Zr2Pt2SiGe3 (Pm) / DFT (r2SCAN) (remark: doubtful: it includes the strain energy of another functional's geometry) / enthalpy of formation: -0.62 eV/atom